DFT results

Compound	Space group	Theory	Remark	net magnetic moment μ [μB/atom]
strontium platinum iridium oxide SrPtIr2O6	No. 65	DFT (r2SCAN)	-	0.00
PdAlO2	R-3m	DFT (r2SCAN)	-	0.00
Na-Ca-Bi compound Na4CaBi2	No. 122	HSE06+D3	-	0.00
NaAl(CN2)2	Pnnm	B3LYP	-	0.00
palladium boride Pd2B	No. 58	DFT (r2SCAN)	-	0.00
Y4AsS3	No. 139	DFT (r2SCAN)	-	0.00
thallium lead vanadium oxide Tl2Pb2VO5	No. 11	r2SCAN+U	the magnetic order is undecided	0.10
cesium gadolinium silver sulfide CsGd2AgS4	No. 63	r2SCAN+rVV10	-	0.00
ordered CsBa0.25Sr0.75AsO3	No. 1	DFT (r2SCAN)	-	0.00
AlGaAgKO4	No. 4	r2SCAN+rVV10	-	0.00
Re7Ir	Pmma	DFT (r2SCAN)	-	0.00
ordered Mg0.75Hg0.25Sb2	No. 21	r2SCAN+rVV10	-	0.00
La-Ag-Cd compound LaAg6Cd5	No. 88	DFT (r2SCAN)	-	0.00
titanium niobium molybdenum carbide Ti3Nb4MoC8	No. 115	DFT (r2SCAN)	-	0.00
Mg2ZrAlB8	P2/m	DFT (r2SCAN)	-	0.00
BaTcO3	Pm-3m	hybrid DFT (HSE06)	-	0.00